Computed values

At the r2SCAN with HSE06 band edges level, Ga(In) in Ba2InGaO5 in #74 shows a photoluminescence linewidth at 300 K for recombination of a conduction-band electron with the defect in charge state +1 of 0.61 eV.